We ran RPBE on intergranular diffusion of O along the Σ13 (510)[001] symmetric tilt grain boundary of bcc W (remark: the same calculation in r2SCAN missed its lab check) and found that its energy of the substitutional O above the most stable state of O there is 1.72 eV and its energy of the interstitial O above the most stable state of O there is 0.00 eV.